First-principles data

compound  method  remark  result
the reaction CH2CH2CH2C* → CHCH2CH2C* + H* on Ru(0001)  harmonic transition-state theory on RPBE//rev-vdW-DF2  -  log10 of the rate constant of the forward reaction in s⁻¹ at 200 °C 9.7; log10 of the rate constant of the forward reaction in s⁻¹ at 300 °C 10.3; log10 of the rate constant of the forward reaction in s⁻¹ at 400 °C 10.8; log₁₀(k_−1/s⁻¹), reverse step, per site with θ = 1 for each reacting adsorbate, T = 300 °C 7.4
the reaction N(CH3)2* + HCOOH* → HN(CH3)2* + HCOO* on Mo(111)  harmonic transition-state theory on optB88-vdW//rev-vdW-DF2  the same calculation in rev-vdW-DF2 missed its lab check on barriers  log10(kf/s⁻¹) at 200 °C, per site at unit coverages 9.3; log10(kf/s⁻¹) at 300 °C, per site at unit coverages 9.9; log10(kf/s⁻¹) at 400 °C, per site at unit coverages 10.2; log₁₀(k_−1/s⁻¹), reverse step, per site with θ = 1 for each reacting adsorbate, T = 300 °C 5.7